Calculated properties

1. Ga7Ir2Y3 in Cmmm: DFT-r2SCAN volume-normalized absorption cross section of a small nanosphere in water (400–700 nm) 21 μm²/μm³, volume-normalized absorption cross section of a small nanosphere in water (700–1350 nm) 5.6 μm²/μm³
2. Y2ZrRu3 in Cmmm: DFT-r2SCAN volume-normalized absorption cross section of a small nanosphere in water (400–700 nm) 15 μm²/μm³, volume-normalized absorption cross section of a small nanosphere in water (700–1350 nm) 7.7 μm²/μm³
3. W4HfSc in F-43m: DFT-r2SCAN volume-normalized absorption cross section of a small nanosphere in water (400–700 nm) 10 μm²/μm³, volume-normalized absorption cross section of a small nanosphere in water (700–1350 nm) 4.2 μm²/μm³
4. Zn6Zr5Hf in Cmmm: DFT-r2SCAN volume-normalized absorption cross section of a small nanosphere in water (400–700 nm) 13 μm²/μm³, volume-normalized absorption cross section of a small nanosphere in water (700–1350 nm) 4.5 μm²/μm³
5. Sn2Pd5La in Immm: DFT-r2SCAN volume-normalized absorption cross section of a small nanosphere in water (400–700 nm) 21 μm²/μm³, volume-normalized absorption cross section of a small nanosphere in water (700–1350 nm) 5.5 μm²/μm³
6. Ba2LaAl2Sb4 in C2/m: r2SCAN+rVV10 volume-normalized absorption cross section of a small nanosphere in water (400–700 nm) 8.9 μm²/μm³, volume-normalized absorption cross section of a small nanosphere in water (700–1350 nm) 5.0 μm²/μm³
7. In2IrNi in P4/mmm: DFT-r2SCAN volume-normalized absorption cross section of a small nanosphere in water (400–700 nm) 19 μm²/μm³, volume-normalized absorption cross section of a small nanosphere in water (700–1350 nm) 7.0 μm²/μm³
8. Zn2Pt4Pd3 in C2/m: DFT-r2SCAN volume-normalized absorption cross section of a small nanosphere in water (400–700 nm) 18 μm²/μm³, volume-normalized absorption cross section of a small nanosphere in water (700–1350 nm) 3.1 μm²/μm³
9. NiHf2 in I4/mcm: DFT-r2SCAN volume-normalized absorption cross section of a small nanosphere in water (400–700 nm) 17 μm²/μm³, volume-normalized absorption cross section of a small nanosphere in water (700–1350 nm) 3.7 μm²/μm³
10. Ir2MoSi3 in Pmc21: DFT-r2SCAN volume-normalized absorption cross section of a small nanosphere in water (400–700 nm) 13 μm²/μm³, volume-normalized absorption cross section of a small nanosphere in water (700–1350 nm) 7.1 μm²/μm³
11. Pd6SiAs2 in P-62m: DFT-r2SCAN volume-normalized absorption cross section of a small nanosphere in water (400–700 nm) 15 μm²/μm³, volume-normalized absorption cross section of a small nanosphere in water (700–1350 nm) 5.0 μm²/μm³
12. LaCo3Ni2 in P6/mmm: DFT-r2SCAN volume-normalized absorption cross section of a small nanosphere in water (400–700 nm) 15 μm²/μm³, volume-normalized absorption cross section of a small nanosphere in water (700–1350 nm) 4.7 μm²/μm³